Formula, Space group, Method, ⟨d⟩ from the Zr site to its 10 NNs [Å]
ZrTi2SiGe5, C2, r2SCAN, 2.825
Ni2WZrHf2Si6, Cm, r2SCAN, 2.687